Within DFT (r2SCAN), an interstitial C atom paired with an interstitial C atom in Si (charge -1, C2h symmetry, local vibrational mode: the 2nd highest of 5, shared by the defect's C and C) is found to have an angle of the motion from a ⟨111⟩ direction (for the defect's C with the longer distance to its nearest Si) of 15 degrees.